Compound; Space group; Theory; Minimum optical phonon frequency ω_min at the Γ point (imaginary modes negative) [cm⁻¹]
scheelite-type LuVO4; I41/a; HSE; 110.7